DFT results

When ScNbCo2Bi2 (I-42d) is calculated with r2SCAN+rVV10, averaged at 300 K, the mean hole effective mass mh* is 1.89 m0.